{"formula": "+3.0% biaxially strained clean GaN(10-10)", "case": "reaction NH3(g) → NH2* + H* (dissociative adsorption; NH2 goes to the Ga atom and H to the N atom) at two bonded surface atoms (bare Ga and bare N), surface supercell of 1.40 nm²", "xc": "transition-state theory on RPBE//r2SCAN+rVV10", "remark": "r2SCAN+rVV10 missed its lab check on barriers", "log10 k_ads→TS (k in s⁻¹) at 700 °C": 10.0, "log10 k_ads→TS (k in s⁻¹) at 900 °C": 10.5, "log10 k_ads→TS (k in s⁻¹) at 1100 °C": 10.9}
{"formula": "tetragonal BaTiO3 with an oxygen vacancy at a 180° domain wall on the (100) plane", "case": "SrTiO3-clamped a and b axes, net charge +2 on the defect, crystal coordinates (0, 0.5, 0.5) in the non-polar parent cell, defect density on the wall 1 per 65 Å², wall moving as a whole flat front", "xc": "PBEsol on r2SCAN+rVV10 geometries", "remark": "not checked against measurements", "domain-wall propagation barrier in the absence of the defect, at equal wall area [eV]": 0.307}
{"formula": "dried amorphous SiO2, with strained, exposed Si and 1.4 free OH per nm²", "case": "Si atom (bonded to 3 C and N) of intact adsorbed trimethyl(pyrrolidino)silane, coverage 0.69 per nm²", "xc": "r2SCAN ΔSCF on r2SCAN+rVV10 geometries", "remark": "not checked against measurements; one small patch, and a learned potential made the glass; the surface is metastable, as it has a lower form", "core-level Si 2p3/2 binding-energy shift (relative to Si bonded to N and 3 C in gaseous SiMe3(NC4H8)) [eV]": 1.53, "initial-state part of the Si 2p3/2 shift (relative to Si bonded to N and 3 C in gaseous SiMe3(NC4H8)) [eV]": 2.23, "final-state (screening) part of the Si 2p3/2 shift (relative to Si bonded to N and 3 C in gaseous SiMe3(NC4H8)) [eV]": -0.70}
{"formula": "bare a-InGaZnO4 surface", "case": "C atom (bonded to 3 C and Ru; one of 2 alike) of intact adsorbed Ru(EtCp)2, θ = 0.86 nm⁻²", "xc": "PBEsol ΔSCF on r2SCAN+rVV10 geometries", "remark": "its lab check passed, but had no case like this; one small patch, and a learned potential made the glass; a bond of the surface opens", "C 1s core-electron binding energy (CEBE) from the adsorbate-free substrate's vacuum level on a scale anchored to one measured line [eV]": 291.41}
{"formula": "the gas-phase reaction SiMeF3 → SiF3 + Me", "xc": "ωB97M-V//PBE0-D3(BJ)", "bond strength as the dissociation enthalpy at T = 298 K [kJ/mol]": 435.6, "Gibbs free energy change of the reaction at 298 K and 1 bar [kJ/mol]": 387, "Gibbs free energy change of the reaction at 500 K and 1 bar [kJ/mol]": 354, "Gibbs free energy change of the reaction at 700 K and 1 bar [kJ/mol]": 321}
{"formula": "the gas-phase reaction Zr(CH3)2Cp2 → Zr(CH3)2Cp + Cp", "xc": "a collision-limit estimate on r2SCAN-D4//PBE0-D3(BJ) with Lindemann falloff", "remark": "not checked against measurements", "decadic logarithm of the maximum rate coefficient in s⁻¹ at 300 °C in 100 Pa of N2": -14.9}
{"formula": "c-In2O3", "case": "P in an interstitial position", "xc": "r2SCAN with HSE06 band edges + a hydrogenic model with r2SCAN's band mass", "remark": "a lower state may be missing; an unsure finite-size correction; the host's gap may be too narrow", "charge-state transition level (3+/2+) referenced to the VBM [eV]": 2.38, "charge-state transition level (3+/2+) under the CBM [eV]": 0.23}
{"formula": "Cu (111), bare", "case": "reaction CH3S* → CH3* + S* at a full inhibitor layer of methanethiol (bound by MeSH → CH3S* + ½ H2; 6.1 per nm²), supercell area of 1.48 nm²", "xc": "transition-state theory on rev-vdW-DF2//r2SCAN+rVV10", "remark": "r2SCAN+rVV10 missed its lab check on layers' densities and losses; other bonds change too; the products may lie far above their lowest places", "log k_b (base 10, backward reaction, s⁻¹) at 250 °C": 6.3}
{"formula": "atomic Cl adsorbed on hydroxylated bixbyite Y2O3(111), with 3.1 bridging OH per nm²", "case": "θ = 0.52 nm⁻²", "xc": "RPBE-D3//r2SCAN+rVV10", "remark": "not checked against measurements; the gap nearly closes, so it's sensitive to the cell and method", "adsorption energy (negative if bound) [eV]": -2.17, "binding energy relative to ½ Cl2 (negative = more stable than ½ Cl2) [eV]": -0.87}
{"formula": "gas-phase reaction Cu(hfac)(SMe2) → Cu(hfac) + Me2S", "case": "hfac: hexafluoroacetylacetonato", "xc": "PBE0-D3(BJ)", "remark": "this method missed its lab check", "bond strength as the dissociation enthalpy at T = 298 K [kJ/mol]": 148.4, "molar reaction entropy Δ_rS_m at 298 K and 1 bar [J/(mol K)]": 151}
{"formula": "NiCl adsorbed on Ni(111)", "xc": "rev-vdW-DF2", "Bader charge on the adsorbate (net) [e]": -0.19, "ΔΦ_ads at an area of 0.85 nm² per adsorbate [eV]": -0.06, "harmonic ν_max of the adsorbate [cm⁻¹]": 287}
{"formula": "TiN(001)/m-ZrO2(010)/TiN(001) stack with 5.5 extra O atoms per nm²", "case": "model's 6 Zr atoms bonded to six O in the monoclinic ZrO2(010) in a stack", "xc": "PBEsol on r2SCAN geometries", "remark": "atoms' shifts narrowly missed their lab check; one small model of the interface; the shift's zero is unsure by a few tenths of an eV", "average zirconium 3d binding-energy shift without final-state effects, measured from the mean line position in monoclinic ZrO2(010) at a distance of 3 to 5.5 Å from the metal [eV]": -0.23, "Zr 3d ΔBE (initial state, minimum, ref. mean BE in m-ZrO2(010) at 3–5.5 Å from the metal) [eV]": -0.44, "max ΔBE_initial(Zr 3d) vs. the m-ZrO2(010) average at 3–5.5 Å from the metal [eV]": 0.06}
{"formula": "Cl at the Σ3 (111)[1-10] symmetric tilt grain boundary in fcc Ir", "case": "most stable site, one solute atom per 0.77 nm²", "xc": "r²SCAN", "nearest Ir neighbor distance of the Cl solute [Å]": 2.33, "Bader partial charge of the Cl impurity atom [e]": -0.33, "Voronoi volume of the Cl solute [Å^3]": 14.7}
{"formula": "TiF2/γ-TiAl(110) (Al-terminated)", "xc": "r2SCAN+rVV10//rev-vdW-DF2", "remark": "the same calculation in rev-vdW-DF2 missed its lab check; the energy of spin polarization is rev-vdW-DF2's; the slab's lower magnetic state isn't used", "E_f [reference phases: Ti(s), HF(g), H2(g)] [eV]": -4.25}
{"formula": "amorphous 1:2:1 indium-gallium-zinc oxide", "case": "O atom (neighbours Ga at 1.87 Å (which has 5 O), Zn at 1.97 Å (3 O), Zn at 2.04 Å (4 O), In at 2.40 Å (6 O); 2.4 Å from the defect) at an O vacancy (charge 0; the missing O was bonded to 1 Ga and 3 Zn; nearest metals Zn at 1.5 Å, Zn at 1.6 Å, Zn at 1.6 Å, Ga at 2.7 Å and In at 3.5 Å)", "xc": "r2SCAN with a full core hole", "remark": "such values missed their lab check; a learned potential made the glass", "shift in the O K-edge absorption threshold with respect to the same atom without the defect [eV]": 0.07, "shift in the center of gravity of the O K-edge absorption relative to the same atom without the defect [eV]": -0.37}
{"formula": "solid In(acac)(Me)2", "case": "molecular crystal, space group P-1, Z = 2 in the primitive cell", "xc": "rev-vdW-DF2", "mean In–O bond distance [Å]": 2.271, "mean In–C bond distance [Å]": 2.151, "closest intermolecular O···O contact [Å]": 2.84, "closest approach of carbon and hydrogen atoms in different molecules [Å]": 2.83, "closest intermolecular C···C contact [Å]": 3.50, "closest approach of indium and oxygen atoms in different molecules [Å]": 2.60}
{"formula": "rutile TiO2 with 1 Si for Ti in 8 formula units", "case": "(101) film clamped to the lattice of MoO2, space group P1, the ideal rutile cell's axes, single domain at 0 K and fixed strain", "xc": "LDA", "remark": "the same calculation in r2SCAN+rVV10 missed its lab check; the cell is polar, so this may be a frozen ferroelectric's response; undoped rutile TiO2 comes out much too soft", "effective dielectric constant perpendicular to the film plane over a ±1 MV/cm field range": 61.5, "through-thickness polarization induced by a 1 MV/cm field (polarity with the weaker response) [μC/cm²]": 5.29, "ESD (1 MV/cm, field normal to film, stiffer sense) [J/cm³]": 2.63}
{"formula": "gas-phase reaction Al(CH3)3 + Si(OCH3)(OSiH3)3 → Al(OSi(OSiH3)3)(CH3)2 + C2H6", "case": "second reactant: a molecular model of a methoxy group; surface modeled: silica", "xc": "PW6B95-D3(BJ)//ωB97X-D3(BJ)", "remark": "not checked against measurements; the new group bends back onto the metal, which a surface may not allow", "ΔH_r(T = 298 K) [kJ/mol]": -227.9}
{"formula": "Mo (110), bare", "case": "reaction [C4H9S]* + InMe3 → Me* + [C4H9S]InMe2 (InMe3 = trimethylindium) at a full inhibitor layer of butanethiol (bound by BuSH → C4H9S* + ½ H2; 5.9 per nm²), 1.54 nm² slab cell, gas phase at 10 Pa", "xc": "transition-state theory on optB88-vdW//r2SCAN+rVV10", "remark": "not checked against measurements; from a constrained structure, not a true saddle; other bonds change too; the top may be a constrained point on the way into the layer; with estimated vibrations", "log k_b (base 10, backward reaction, s⁻¹) at 250 °C": 3.2}
{"formula": "a free-standing (101) film of 8 cation layers cut from tetragonal (P42/nmc) HfO2", "case": "indexed on a 3.6 × 3.6 × 5.2 Å cell, in-plane lattice relaxed, with areas as cut, bare", "xc": "r2SCAN+rVV10", "remark": "not checked against measurements; the film left that phase as it relaxed, and what it became depends on the search", "avg. bond length of surface O (CN = 3) [Å]": 2.12, "mean net Bader charge of surface O coordinated to 3 metal atoms [e]": -1.32, "avg. bond length of surface O (CN = 4) [Å]": 2.17, "mean net Bader charge of surface O coordinated to 4 metal atoms [e]": -1.34}
{"formula": "isolated neutral Zr–Zr atom pair", "case": "lowest-energy state found, with respect to the isolated atoms", "xc": "scalar-relativistic LDA", "remark": "not checked against measurements", "pair interaction energy at an interatomic distance of 1.4 Å [eV]": 26.46, "pair interaction energy at an interatomic distance of 1.5 Å [eV]": 14.05, "pair interaction energy at an interatomic distance of 1.6 Å [eV]": 6.094, "pair interaction energy at an interatomic distance of 1.8 Å [eV]": -1.796, "pair interaction energy at an interatomic distance of 2 Å [eV]": -4.441, "pair interaction energy at an interatomic distance of 2.2 Å [eV]": -5.003}
{"formula": "I2 adsorbate on the Si termination of hexagonal MoSi2(10-11)", "xc": "detailed balance with unit sticking on rev-vdW-DF2", "remark": "this method missed its lab check on binding energies; some starts fell apart, so it may be short-lived", "common logarithm of the desorption rate coefficient k_des in s⁻¹ at 200 °C": 5.7, "common logarithm of the desorption rate coefficient k_des in s⁻¹ at 300 °C": 7.3, "common logarithm of the desorption rate coefficient k_des in s⁻¹ at 400 °C": 8.5}
{"formula": "gas-phase dissociative ionization e⁻ + SiF(OMe)2 → SiF(OMe) + OCH3⁺ (rearranged) + 2 e⁻", "xc": "r2SCAN-D4//ωB97X-D3(BJ)", "remark": "not checked against measurements", "thermochemical reaction threshold ΔE(0 K) [eV]": 10.33}
{"formula": "NiSi", "sg": "Pnma", "case": "unsupported nanowire of diameter 0.43 nm with its axis along [010], made, 4-atom Ni2Si2 repeat unit", "xc": "r²SCAN", "average change in bond distances from the unrelaxed bulk cut to the optimized geometry [%]": -7.5, "maximum transverse internuclear separation d_max in the wire [Å]": 3.3}
{"formula": "regular Si-O bond near the interface of SiO2 on the polar faces of 4H-SiC", "case": "1.7 Å into the amorphous SiO2 from interface 1, the Si face, (0001), of 4H-SiC against SiO2, total charge 0, reaction: Si-O + H2 → Si-H + H-O", "xc": "RPBE + transition-state theory with a kT/h prefactor", "remark": "one path at one site in one model; not checked against measurements", "log10(k_f/s⁻¹) with zero-point energy correction at 125 °C": -21.5, "log10(k_f/s⁻¹) with zero-point energy correction at 400 °C": -7.2, "log10 of the ZPE-corrected reverse rate constant in s⁻¹ at 125 °C": 1.4, "log10 of the ZPE-corrected reverse rate constant in s⁻¹ at 400 °C": 6.3}
{"formula": "As2Se3", "sg": "C2/m", "case": "interstitial C", "xc": "r2SCAN+rVV10 with HSE06 band edges", "remark": "a lower state may be missing; this method missed its lab check on levels", "0–0 transition energy for hole capture starting from charge state +1 [eV]": 0.68, "relaxation energy for hole capture in charge state +1 [eV]": 0.47}
{"formula": "individual W atom on a free-standing 1H-MoSe2 monolayer in which O occupies one Se site of the upper Se plane", "xc": "r2SCAN+rVV10", "remark": "not checked against measurements; the top is a crossing of two electronic states; a trap on the path costs more to leave; from below, a trap on the path costs more to leave", "E_b(top→bottom) through the sheet, referenced to the landing site [eV]": 0.99, "crossing barrier from the lower face to the upper face, with the landed adatom as initial state [eV]": 0.20}
{"formula": "hydrogenated amorphous silicon carbonitride (SiCN:H) with 39% H (modelled as Si36N22C28H54)", "case": "reaction Si-N + HF → Si-F + H-N of one molecule with one Si-N bond, at one 1.76 Å bond picked for a low transition state, with the attacked Si bonded to 1 H, 1 N and 2 C, and the leaving N to 3 Si at angles of 106° and 117° to the bond", "xc": "r2SCAN+rVV10", "remark": "the glass is a bond-switching model", "theoretical E_LUMO − E_HOMO at Γ for the starting cell without the molecule [eV]": 3.94, "theoretical E_g (supercell, Γ, pre-reaction complex) [eV]": 3.98, "theoretical zone-center band gap of the reacted supercell [eV]": 4.04}
{"formula": "the reaction Ru(chd)(CO)* → Ru(chd)* + CO* on Ru(10-11)", "case": "chd: 1,3-cyclohexadiene", "xc": "rev-vdW-DF2", "remark": "this method puts whole depositions too far uphill", "reaction energy with each species adsorbed separately [eV]": 0.14}
{"formula": "Rh on Ni's site in amorphous Ni50Ta50", "case": "mean over sites", "xc": "r²SCAN", "remark": "a learned potential made the glass", "Bader effective charge of Rh, positive for electron loss [e]": -1.20, "Bader region volume of the Rh atom [Å^3]": 17.3, "local moment on the Rh atom [μB]": 0.0, "shortest Rh–X distance (X = any atom) [Å]": 2.46}
{"formula": "surface dissociation step CH3NCH2CH2N* + * → CH2NCH2CH2N* + H* on Al/Ni-terminated NiAl(110)", "xc": "harmonic transition-state theory on r2SCAN+rVV10//rev-vdW-DF2", "remark": "the same calculation in rev-vdW-DF2 missed its lab check on barriers", "log10 of the rate constant of the forward reaction in s⁻¹ at 200 °C": 2.5, "log10 of the rate constant of the forward reaction in s⁻¹ at 300 °C": 4.5, "log10 of the rate constant of the forward reaction in s⁻¹ at 400 °C": 5.8, "log10 k_b (s⁻¹ per site, unit coverages) at 300 °C": 5.1}
{"formula": "the gas-phase reaction Hf(NMe2)4 + HF → HfF(NMe2)3 + HNMe2", "xc": "CCSD(T)//PBE0-D3(BJ)", "remark": "not checked against measurements", "298 K reaction enthalpy [kJ/mol]": -114.2}